Simulation summary

| Crystal | Symmetry | Functional | Result |
|---|---|---|---|
| Al2BiSb | I-42d | r2SCAN+rVV10 | lattice thermal conductivity κ_a at 300 K from r2SCAN BTE calculations 19.09 W m⁻¹ K⁻¹; lattice contribution to the thermal conductivity along b at 300 K (Boltzmann transport, r2SCAN meta-GGA) 19.09 W m⁻¹ K⁻¹; lattice thermal conductivity κ_L in the c direction at 300 K from the phonon BTE with the r2SCAN functional 16.86 W m⁻¹ K⁻¹; Λ at κ_cum/κ_L = 0.5 (r2SCAN phonon BTE, 300 K) 320.2 nm; average lattice thermal conductivity κ_L at 300 K without isotope scattering (Boltzmann transport equation, r2SCAN) 18.45 W m⁻¹ K⁻¹; τ_4ph⁻¹/τ_tot⁻¹ for heat-carrying modes (r2SCAN-BTE, T = 300 K) 14.6 % |
| NbTi2Zn (101) surface | I4/mmm | r2SCAN+rVV10 | specific surface energy 2.31 J/m² |
| PaPt2Al | P63/mmc | DFT (r2SCAN) | minimum plasma frequency over all directions 3.28 eV; intraband plasma frequency maximised over crystal directions 4.03 eV; plasma frequency for light polarized along a 3.28 eV; plasma frequency along the b axis 3.28 eV; ω_p (E ∥ c) 4.03 eV; √⟨v_F²⟩ 3.68 10⁵ m/s |
| Ag2SiO3 | P212121 | DFT (r2SCAN) | formation energy per atom -1.58 eV atom⁻¹ |